First-principles data

Q: What does r2SCAN give for amorphous TaC (without spin) (remark: not checked against measurements; a learned potential made the glass; rough, from one cell)?
A: The bulk modulus is 240 GPa.

Task: estimate the B2GP-PLYP-D3(BJ)//ωB97X-D3(BJ) result for the gas-phase dissociation Rh(SiH3)(CO)2 → Rh(CO)2 + SiH3 (remark: not checked against measurements).
Answer: bond dissociation energy at 0 K 3.04 eV

Q: What does rev-vdW-DF2//r²SCAN+rVV10 give for the reaction Hf(CH3)* + F* + Al(CH3)3(g) → Hf(CH3)2* + AlF(CH3)2(g) at a top Hf atom (originally bonded to 6 F) on HfF4(100) (1.52 nm² cell) (remark: not checked against measurements)?
A: The reaction energy of the ligand's uptake is 0.45 eV.

Task: estimate the detailed balance with unit sticking on r²SCAN+rVV10//rev-vdW-DF2 result for H2O* on Al/Sc-terminated Al3Sc(111) (remark: the same calculation in rev-vdW-DF2 missed its lab check on binding energies).
Answer: log10 of the desorption rate constant in s⁻¹ (200 °C) 6.3, log10 of the desorption rate constant in s⁻¹ (300 °C) 7.6 and log10 of the desorption rate constant in s⁻¹ (400 °C) 8.6

Q: What does LAK on r²SCAN geometries give for an O atom (bonded to 2 Ga and 1 Zn at 1.83 to 1.90 Å) in amorphous 1:3:2 indium-gallium-zinc oxide (defect-free, quenched sample 7) (remark: such values missed their lab check; a learned potential made the glass)?
A: The quadrupole coupling C_Q of ¹⁷O is 4.51 MHz.

Task: estimate the r2SCAN result for Ge (Fd-3m) with Sb on 0.781% of the Ge sites (3.4×10²⁰ cm⁻³) (periodic array of neutral dopants, at the undoped r2SCAN lattice, site symmetry -43m) (remark: not checked against measurements).
Answer: mean nearest-neighbor distance of Sb 2.631 Å, displacement of Sb from the lattice site 0.00 Å and mean nearest-neighbor distance of the replaced atom in the undoped host 2.458 Å

Task: estimate the transition-state theory on rev-vdW-DF2//r²SCAN+rVV10 (no better than guessing on published processes) result for the initial uptake of tricarbonyl(trimethylenemethane)ruthenium after the inhibitor (dimethylamino)trimethylsilane (100 Pa; a layer with a one-molecule gap in each cell wherever it stays) on disordered RuO2 layer on Ru(0001), with 3.8 OH per nm² (a model of ruthenium's native oxide) versus amorphous SiO2 with 4.1 OH per nm² (precursor at 10 Pa) (remark: this method missed its lab check on sticking probabilities; first steps on ideal surfaces, not a film's selectivity; one patch of a glass that a learned potential made; the reference surface relaxed to a lower form; the slab has a lower form; this approach missed its lab check on selectivity; uptake on SiO2 is rough; uptake on oxidised Ru is rough).
Answer: log10 of the uptake rate on oxidised Ru over that on SiO2 (150 °C) 3.9

Task: estimate the RPBE//rev-vdW-DF2 result for BHCl2* → BHCl* + Cl* on Mo(321).
Answer: activation barrier from the adsorbed reactant 0.06 eV and energy of the transition state relative to the gas-phase reactant -1.35 eV

Q: What does r2SCAN give for interstitial O2 in amorphous In-Ga-O (In:Ga = 1:2) (remark: a learned potential made the glass; not checked against measurements, and a related check on crystals missed)?
A: The standard deviation over sites beside voids of the transition level (0/-2) is 0.21 eV, the standard deviation over sites beside voids of the transition level (0/-1) is 0.32 eV and the standard deviation over sites beside voids of the transition level (-1/-2) is 0.16 eV.

Task: estimate the r²SCAN+rVV10 result for polar orthorhombic (Pca21) Hf0.5Zr0.5O2 with Be on 3.12% of the cation sites and compensating vacancies on 1.56% of the O sites ((111) film at -2% biaxial strain, one quasi-random Zr16Hf15BeO63 cell, single domain, axis 1 the long one and 3 along the polarization as counted from fluorite) (remark: not checked against measurements).
Answer: piezoelectric constant d33,f of a clamped film (along its normal) -3.15 pm/V

Q: What does LAK + Landauer transport give for the (214) twin boundary of C11b-structured MoSi2 (remark: the same calculation in r2SCAN missed its lab check on pure metals' clean boundaries; sensitive to the cell, as the crystal has few channels)?
A: The specific resistance is 10.7 fΩ m², the mean electron reflection probability is 56.0 % and the Landauer conductance per area is 0.05221 ×10¹⁵ S/m².

Task: estimate the ωB97M-V/SMD//B3LYP-D4 result for the second intermediate (Int2) for HF2⁻ attack on GeH2(OH)-SnH3 (a cluster representing GeSn) leading to Ge–Sn bond rupture in water (3 further explicit waters, etchant at 1 mol/L, direct path with no adduct; at this point: with the bond broken and a new group on the center).
Answer: intrinsic atomic orbital charge on the central Ge 1.24 e and intrinsic atomic orbital charge on the leaving Sn -0.20 e

Task: estimate the transition-state theory on optB88-vdW//r²SCAN+rVV10 (no better than guessing on published processes) result for the initial uptake of B2H6 with no inhibitor on Si0.5Ge0.5(100)-(2×1), with one Cl on each dimer atom versus amorphous SiO2 with 4.1 OH per nm² (precursor at 10 Pa) (remark: r2SCAN+rVV10 missed its lab check on sticking probabilities; first steps on ideal surfaces, not a film's selectivity; one patch of a glass that a learned potential made; the limits are for a further step that takes 1 s or no time; the slab has a lower form; this approach missed its lab check on selectivity; uptake on Cl-terminated SiGe may be too low).
Answer: lower limit of log10 of the uptake rate on Cl-terminated SiGe over that on SiO2 (400 °C) -13.4, lower limit of log10 of the uptake rate on Cl-terminated SiGe over that on SiO2 (500 °C) -13.4, lower limit of log10 of the uptake rate on Cl-terminated SiGe over that on SiO2 (600 °C) -13.4, upper limit of log10 of the uptake rate on Cl-terminated SiGe over that on SiO2 (400 °C) -6.7, upper limit of log10 of the uptake rate on Cl-terminated SiGe over that on SiO2 (500 °C) -5.8 and upper limit of log10 of the uptake rate on Cl-terminated SiGe over that on SiO2 (600 °C) -5.1

Q: What does harmonic transition-state theory on rev-vdW-DF2 give for the dissociation of adsorbed MoNBr2 into adsorbed MoNBr and Br on Mo/N-terminated β-Mo2N(001) (remark: this method missed its lab check on barriers; the saddle has no imaginary mode on a rigid slab; an earlier saddle may be higher)?
A: The log10 of the forward rate constant in s⁻¹ (200 °C) is 11.1, the log10 of the forward rate constant in s⁻¹ (300 °C) is 11.3, the log10 of the forward rate constant in s⁻¹ (400 °C) is 11.5 and the log10 of the backward rate constant in s⁻¹ (300 °C, per site at unit coverages) is 6.7.

Task: estimate the PBE0-D3(BJ)//ωB97X-D3(BJ) result for the gas-phase dissociation BOCl → BO + Cl (remark: not checked against measurements).
Answer: bond dissociation energy at 0 K 5.16 eV

Q: What does optB88-vdW//rev-vdW-DF2 give for the SiHCl2(a) → SiHCl(a) + Cl(a) step on the C49-TiSi2(021) slab terminated by Si (bulk cell with a < c < b) (remark: the same calculation in rev-vdW-DF2 missed its lab check)?
A: The activation barrier from the adsorbed reactant is 0.65 eV.